Simulation summary

| Compound | Space group | System | Functional | Remark | Result |
|---|---|---|---|---|---|
| monoclinic Al4In3P6As | #8 | neutral vacancy on the In sublattice (V_In) (site 2 of 3), 42-atom cell | DD-r2SCANH | doubtful | net μ_spin per cell 3 μ_B |
| triclinic RuZr4 | #2 | - | BEEF-vdW | - | calculated band-gap energy 0.00 eV |
| monoclinic V2MgO6 | #12 | H substitutional on O (H_O) (2-fold site), 1 in 36 | PBEsol+DMFT | - | maximum long-time d-shell magnetic moment in the paramagnetic phase 0.988 μ_B; largest unscreened (instantaneous) d-shell local moment 1.674 μ_B |
| triclinic SnLa3O3 | #2 | Se substitutional on O (Se_O) (site 3 of 3), 1 in 12 | DFT (r2SCAN) | doubtful | average DOS within approximately ±0.4 eV of the Fermi level 0.213 states/eV per atom |
| ScPd2In2 | P-3m1 | (0001) surface, 10.9 Å film | hybrid DFT (HSE06) | - | average DOS within approximately ±0.2 eV of the Fermi level 0.240 states/eV per atom |
| ZnVAlO4 | Imma | Mg substituting for V, 1 in 4 | r2SCAN+rVV10 | - | average DOS within approximately ±0.4 eV of the Fermi level 0.189 states/eV per atom; degree of spin polarisation around EF 100 %; net μ_spin per cell 5 μ_B; maximum atom-resolved spin moment 1.597 μ_B |
| rhombohedral AuCaBa2 | #160 | - | DFT-PBEsol | - | calculated band-gap energy 0.00 eV |
| Au2PdMg4 | - | (0001) slab, about 15 Å thick (on the ordered crystal's own axes), with Ag for the outermost Mg | rev-vdW-DF2 | - | work function Φ 4.28 eV |
| (11-20) rhombohedral AlV2N surface | #166 | 7.1 Å film | hybrid DFT (HSE06) | - | work function Φ 3.83 eV |
| cubic Fe2HfGe | #225 | - | MACE-MPA-0 (machine-learned potential) | without LO-TO splitting | top zone-centre optical mode 229 cm^-1 |
| tetragonal FeW2B2 | #127 | - | TM | doubtful: it includes the strain energy of another functional's geometry | ΔHf -0.46 eV per atom |
| orthorhombic GaZnNO | #29 | - | DFT-PBEsol | - | calculated width of the largest electronic gap close to EF 1.256 eV; calculated occupied-unoccupied gap 1.256 eV |